DFT results

monoclinic TlSmP₂Se₆ in P2₁, monoclinic by r2SCAN and r2SCAN+rVV10 (remark: signs depend on the cell's orientation) → Pockels tensor component r22 (electronic part) -2.81 pm/V, Pockels tensor component r61 (electronic part) -0.29 pm/V, Pockels tensor component r12 (electronic part) -0.29 pm/V, Pockels tensor component r63 (electronic part) 0.16 pm/V, Pockels tensor component r43 (electronic part) -0.62 pm/V, Pockels tensor component r41 (electronic part) 0.16 pm/V
orthorhombic Sr₂MgBiSb in Cmc2₁, orthorhombic by r2SCAN and r2SCAN+rVV10 (remark: signs depend on the cell's orientation) → Pockels tensor component r23 (electronic part) 1.09 pm/V, Pockels tensor component r42 (electronic part) 1.10 pm/V, Pockels tensor component r33 (electronic part) 1.26 pm/V, Pockels tensor component r13 (electronic part) -0.36 pm/V, Pockels tensor component r51 (electronic part) -0.37 pm/V
orthorhombic Cu₂SiS₃ in Cmc2₁, orthorhombic by DFT-r2SCAN (remark: signs depend on the cell's orientation) → Pockels tensor component r51 (electronic part) 0.54 pm/V, Pockels tensor component r33 (electronic part) 0.06 pm/V, Pockels tensor component r13 (electronic part) 0.58 pm/V, Pockels tensor component r42 (electronic part) 0.04 pm/V, Pockels tensor component r23 (electronic part) 0.04 pm/V
ZnBeS2 in R3m by DFT-r2SCAN (remark: signs depend on the cell's orientation) → Pockels tensor component r33 (electronic part) -1.09 pm/V, Pockels tensor component r22 (electronic part) 0.58 pm/V, Pockels tensor component r51 (electronic part) 0.34 pm/V, Pockels tensor component r13 (electronic part) 0.35 pm/V
tetragonal SrGeN₂ in I4̄2d, tetragonal by DFT-r2SCAN (remark: signs depend on the cell's orientation) → Pockels tensor component r63 (electronic part) -1.50 pm/V, Pockels tensor component r41 (electronic part) -1.65 pm/V
rhombohedral LaMoN₃ in R3c, rhombohedral by DFT-r2SCAN (remark: signs depend on the cell's orientation) → Pockels tensor component r33 (electronic part) -4.71 pm/V, Pockels tensor component r51 (electronic part) -1.61 pm/V, Pockels tensor component r13 (electronic part) -1.12 pm/V, Pockels tensor component r22 (electronic part) 0.02 pm/V
tetragonal Lu₂MoO₆ in I4̄2m, tetragonal by DFT-r2SCAN (remark: signs depend on the cell's orientation) → Pockels tensor component r63 (electronic part) -0.44 pm/V, Pockels tensor component r41 (electronic part) -0.45 pm/V
orthorhombic ordered CdSe₀.₇₅S₀.₂₅ in Pmn2₁, orthorhombic by r2SCAN and r2SCAN+rVV10 (remark: signs depend on the cell's orientation) → Pockels tensor component r33 (electronic part) 2.62 pm/V, Pockels tensor component r23 (electronic part) -1.26 pm/V, Pockels tensor component r13 (electronic part) -1.25 pm/V, Pockels tensor component r51 (electronic part) -1.23 pm/V, Pockels tensor component r42 (electronic part) -1.24 pm/V
orthorhombic Ag₃TaSe₂S₂ in Cmm2, orthorhombic by r2SCAN and r2SCAN+rVV10 (remark: signs depend on the cell's orientation) → Pockels tensor component r33 (electronic part) 0.87 pm/V, Pockels tensor component r51 (electronic part) -0.66 pm/V, Pockels tensor component r23 (electronic part) 0.40 pm/V, Pockels tensor component r13 (electronic part) -0.66 pm/V, Pockels tensor component r42 (electronic part) 0.41 pm/V
Ga2Se2S in Cc by DFT-r2SCAN (remark: signs depend on the cell's orientation) → Pockels tensor component r33 (electronic part) 2.23 pm/V, Pockels tensor component r13 (electronic part) -1.48 pm/V, Pockels tensor component r51 (electronic part) -1.41 pm/V, Pockels tensor component r42 (electronic part) -1.13 pm/V, Pockels tensor component r11 (electronic part) 0.66 pm/V, Pockels tensor component r53 (electronic part) 0.81 pm/V
monoclinic Se₂S in P2₁, monoclinic by r2SCAN and r2SCAN+rVV10 (remark: signs depend on the cell's orientation) → Pockels tensor component r22 (electronic part) 3.33 pm/V, Pockels tensor component r63 (electronic part) 3.30 pm/V, Pockels tensor component r41 (electronic part) 2.08 pm/V, Pockels tensor component r52 (electronic part) 1.54 pm/V, Pockels tensor component r43 (electronic part) 0.20 pm/V, Pockels tensor component r61 (electronic part) 0.56 pm/V
tetragonal ordered Mg₀.₅Cd₀.₅S in P4̄m2, tetragonal by DFT-r2SCAN (remark: signs depend on the cell's orientation) → Pockels tensor component r51 (electronic part) -1.38 pm/V, Pockels tensor component r13 (electronic part) -1.36 pm/V
rhombohedral SiP₂S₆ in R3, rhombohedral by r2SCAN and r2SCAN+rVV10 (remark: signs depend on the cell's orientation) → Pockels tensor component r22 (electronic part) 1.12 pm/V, Pockels tensor component r33 (electronic part) 1.19 pm/V, Pockels tensor component r41 (electronic part) 0.00 pm/V, Pockels tensor component r51 (electronic part) -0.05 pm/V, Pockels tensor component r13 (electronic part) -0.03 pm/V, Pockels tensor component r11 (electronic part) -0.02 pm/V
rhombohedral Li₇NbO₆ in R3, rhombohedral by DFT-r2SCAN (remark: signs depend on the cell's orientation) → Pockels tensor component r22 (electronic part) 0.50 pm/V, Pockels tensor component r33 (electronic part) 0.02 pm/V, Pockels tensor component r51 (electronic part) -0.04 pm/V, Pockels tensor component r41 (electronic part) 0.00 pm/V, Pockels tensor component r11 (electronic part) 0.02 pm/V, Pockels tensor component r13 (electronic part) -0.04 pm/V
CaTa4O11 in P6322 by DFT-r2SCAN (remark: signs depend on the cell's orientation) → Pockels tensor component r41 (electronic part) 0.00 pm/V
monoclinic Ca₂Si₅N₈ in Cc, monoclinic by DFT-r2SCAN (remark: signs depend on the cell's orientation) → Pockels tensor component r13 (electronic part) 0.03 pm/V, Pockels tensor component r23 (electronic part) -0.25 pm/V, Pockels tensor component r33 (electronic part) 0.15 pm/V, Pockels tensor component r42 (electronic part) -0.24 pm/V, Pockels tensor component r62 (electronic part) 0.13 pm/V, Pockels tensor component r11 (electronic part) -0.08 pm/V
monoclinic InSbS in Cm, monoclinic by r2SCAN and r2SCAN+rVV10 (remark: signs depend on the cell's orientation) → Pockels tensor component r33 (electronic part) -3.10 pm/V, Pockels tensor component r51 (electronic part) -0.76 pm/V, Pockels tensor component r42 (electronic part) 0.42 pm/V, Pockels tensor component r21 (electronic part) 0.35 pm/V, Pockels tensor component r13 (electronic part) -0.65 pm/V, Pockels tensor component r23 (electronic part) 0.36 pm/V
monoclinic YSiF₇ in P2₁, monoclinic by DFT-r2SCAN (remark: signs depend on the cell's orientation) → Pockels tensor component r12 (electronic part) -0.10 pm/V, Pockels tensor component r32 (electronic part) -0.05 pm/V, Pockels tensor component r52 (electronic part) -0.09 pm/V, Pockels tensor component r61 (electronic part) -0.10 pm/V, Pockels tensor component r43 (electronic part) -0.05 pm/V, Pockels tensor component r63 (electronic part) -0.09 pm/V
monoclinic Pb₂NbO₂(SeO₃)₂Cl in P2₁, monoclinic by DFT-r2SCAN (remark: signs depend on the cell's orientation) → Pockels tensor component r22 (electronic part) 0.25 pm/V, Pockels tensor component r32 (electronic part) 0.22 pm/V, Pockels tensor component r12 (electronic part) 0.06 pm/V, Pockels tensor component r43 (electronic part) 0.20 pm/V, Pockels tensor component r61 (electronic part) 0.04 pm/V, Pockels tensor component r63 (electronic part) -0.06 pm/V
AlTa3(PO4)6 in R3 by DFT-r2SCAN (remark: signs depend on the cell's orientation) → Pockels tensor component r33 (electronic part) 0.55 pm/V, Pockels tensor component r11 (electronic part) 0.33 pm/V, Pockels tensor component r13 (electronic part) -0.22 pm/V, Pockels tensor component r22 (electronic part) -0.29 pm/V, Pockels tensor component r51 (electronic part) -0.23 pm/V, Pockels tensor component r41 (electronic part) 0.00 pm/V
W3Se2S4 in P-6m2 by r2SCAN and r2SCAN+rVV10 (remark: signs depend on the cell's orientation) → Pockels tensor component r22 (electronic part) -0.33 pm/V
tetragonal Ba₂WMoO₈ in I4̄, tetragonal by DFT-r2SCAN (remark: signs depend on the cell's orientation) → Pockels tensor component r63 (electronic part) 0.00 pm/V, Pockels tensor component r13 (electronic part) -0.03 pm/V, Pockels tensor component r51 (electronic part) -0.03 pm/V, Pockels tensor component r41 (electronic part) 0.00 pm/V
orthorhombic AgCu₂PS₄ in Pmn2₁, orthorhombic by DFT-r2SCAN (remark: signs depend on the cell's orientation) → Pockels tensor component r33 (electronic part) 1.30 pm/V, Pockels tensor component r23 (electronic part) -1.01 pm/V, Pockels tensor component r42 (electronic part) -0.97 pm/V, Pockels tensor component r13 (electronic part) -0.55 pm/V, Pockels tensor component r51 (electronic part) -0.52 pm/V
AgAl3As2Te2 in P-4m2 by r2SCAN and r2SCAN+rVV10 (remark: signs depend on the cell's orientation) → Pockels tensor component r51 (electronic part) -1.40 pm/V, Pockels tensor component r13 (electronic part) -1.47 pm/V